Ga5As4Sb [R3m], at 1.5 GPa by HSE06 -> calculated E_g (direct) 0.528 eV
CuIn [P6_3/mmc], +3% [1-100] uniaxial strain by HSE06 (remark: doubtful: the k-mesh, or the interpolation on it, may be too coarse) -> atomic volume 19.0 Å³/atom
TaNb3 [P2/m] by HSE06 -> DOS near E_F (about ±0.2 eV) 1.209 states/eV per atom, mean Fermi velocity ⟨v_F⟩ 4.522 10⁵ m/s
KNa2TlBr2Cl2 [P2/m] by PET-OMat-S+D3(BJ) (machine-learned potential) -> bulk modulus B_0 21 GPa
Al6As2PSb3 [P3m1], (0001) plane strained biaxially by +0.75% by M05 -> calculated electronic band gap 1.54 eV
LaO2Y [R-3m] by PBEsol -> C44 39.06 GPa, Hill-averaged Poisson ratio 0.314, longitudinal acoustic velocity (polycrystalline average) 5.475 km s⁻¹, transverse sound velocity v_t of the polycrystalline aggregate 2.849 km s⁻¹, Debye temperature (elastic) 347.8 K
InPS3Se [P1], +3% uniaxial strain along [001] by r²SCAN (remark: without LO-TO splitting) -> highest Γ-point phonon frequency 539 cm-1
Hf2RhTi [P4/mmm] by r²SCAN (remark: without LO-TO splitting) -> highest Γ-point phonon frequency 236 cm-1
BaGa2Mg4Pb [P4/mmm] by HSE06 -> bulk modulus B_0 39 GPa
MoSnTe4 [Cm] by r²SCAN -> DOS near E_F (about ±0.2 eV) 0.520 states/eV per atom
YNiB2 [Amm2], at 6 GPa by OFR2 -> DOS near E_F (about ±0.2 eV) 0.641 states/eV per atom, mean Fermi velocity ⟨v_F⟩ 2.675 10⁵ m/s
CsRbNaP [P63mc] by r²SCAN -> D_calc 3.094 g cm⁻³, average nearest-neighbor distance 3.319 Å, unit-cell parameter a 5.285 Å, c-axis length 12.08 Å, average distance between Rb and its 11 nearest neighbours 3.693 Å, average distance between Cs and its 11 nearest neighbours 3.738 Å
VNi2 [Cmcm] by AM05 (remark: doubtful: it includes the strain energy of another functional's geometry) -> heat of formation -0.24 eV atom⁻¹
bismuth copper oxysulfide [P4/nmm] by evGW@r²SCAN -> calculated E_g (direct) 1.127 eV [measured: band gap = 1.07 eV (approximate)]
hexagonal zirconium monoxide [P-62m], shear strain of +5.4% between the [0001] and [1-100] directions by r²SCAN -> DOS near E_F (about ±0.2 eV) 0.032 states/eV per atom, E_strain 16.23 meV atom⁻¹, shear component of the stress tensor 7.459 GPa
Rb2LuGaBr3Cl3 [P1] by PBEsol -> highest phonon frequency at q = 0 for the cell used in the calculation 252.0 cm-1